Computed values

At the revPBE level, cubic Al₄Sb₃As [No. 215] (remark: doubtful: it includes the strain energy of another functional's geometry) shows a mixing enthalpy with respect to F4̄3m AlSb and F4̄3m AlAs of 24.36 meV atom⁻¹.
According to revPBE, Al4SbAs3 [P-43m] (remark: doubtful: it includes the strain energy of another functional's geometry) has a mixing enthalpy with respect to F4̄3m AlSb and F4̄3m AlAs of 28.21 meV atom⁻¹.
According to PBE+D3, tetragonal Al₂SbAs [No. 115] has a mixing enthalpy with respect to F4̄3m AlSb and F4̄3m AlAs of 34.02 meV atom⁻¹.